{"compound": "gaseous Ti(OEt)2", "system": "name: diethoxotitanium", "method": "binary-encounter-Bethe (BEB) theory on G0W0 levels//ωB97X-D3(BJ)", "remark": "not checked against measurements", "maximum total ionisation cross section by electron impact [Å²]": 20.2, "incident electron energy at maximum ionization cross section [eV]": 78}
{"compound": "gaseous IO", "system": "name: iodine monoxide", "method": "binary-encounter-Bethe (BEB) theory on G0W0 levels//ωB97X-D3(BJ)", "remark": "this method missed its lab check", "maximum total ionisation cross section by electron impact [Å²]": 6.41}
{"compound": "gaseous Sn(hmds)2", "system": "name: bis(bis(trimethylsilyl)amido)tin", "method": "binary-encounter-Bethe (BEB) theory on G0W0 levels//ωB97X-D3(BJ)", "remark": "this method missed its lab check", "maximum total ionisation cross section by electron impact [Å²]": 62.1}
{"compound": "gaseous AlCl(SH)", "system": "name: chloro(sulfanyl)aluminium", "method": "binary-encounter-Bethe (BEB) theory on G0W0 levels//ωB97X-D3(BJ)", "remark": "this method missed its lab check", "maximum total ionisation cross section by electron impact [Å²]": 11.0}